Compound & Symmetry & Case & Theory & Remark & Result \\
\hline
BaIrNiZn & R3m, no. 160 & (11-20) facet, 4.3 Å film & r2SCAN+rVV10 & - & surface energy 1.33 J m-2 \\
ordered PdNiAs$_{0.5}$P$_{0.5}$ & P4mm, no. 99 & - & HSEsol & - & electronic DOS in a window of about ±0.4 eV centered on the Fermi energy 0.453 states/eV per atom \\
Hg2Zn2S3Te & P3m1 & - & PBEsol & - & atomic volume 24.1 Å³/atom \\
Hg$_2$MgS$_3$ & Cmc2$_1$, no. 36 & (100) facet, 18.4 Å film & SevenNet-0 (machine-learned potential) & - & surface energy 0.12 J m-2 \\
CdIn2O4 & I41/amd & Na substituting for Cd, 1 in 4 & PET-OMat-S (machine-learned potential) & - & substitution energy E$_{sub}$ 0.38 eV \\
As$_3$Ga$_7$P$_3$Sb & Cm, no. 8 & neutral vacancy on the P sublattice (site 3 of 3), 42-atom cell, from the pure elements & r2SCAN+D3(BJ)-ATM & - & formation energy E$_f$ 3.77 eV \\
AsScSr & P4/nmm, no. 129 & (100) facet, 14.9 Å film & r2SCAN+D3(BJ)-ATM & - & electronic DOS in a window of about ±0.2 eV centered on the Fermi energy 0.715 states/eV per atom \\
Ac$_2$MgO$_4$ & I4/mmm, no. 139 & (100) facet, 5.9 Å film & HISS & - & computed lowest direct bandgap 2.952 eV \\
Bi$_5$Sn$_2$Sr$_4$ & P-1, no. 2 & neutral vacancy on the Bi sublattice (site 3 of 3), 33-atom cell & HISS & - & electronic DOS in a window of about ±0.4 eV centered on the Fermi energy 0.345 states/eV per atom \\
Cl$_2$MnO$_2$Sn$_2$ & C2/m, no. 12 & - & PBEsol+DMFT & not the ground state & computed band gap 2.71 eV \\
ordered Mg$_{0.2}$Cd$_{0.2}$Hg$_{0.6}$Te & Imm2, no. 44 & - & r2SCAN & - & m$_h$* (harmonic average over directions) 0.108 m_0 \\
Ge3BiGaTe6 & Cm & neutral Te vacancy (site 2 of 6), 33-atom cell, from the pure elements & PET-OMat-S (machine-learned potential) & doubtful: it includes the strain energy of another functional's geometry & formation energy E$_f$ 0.75 eV \\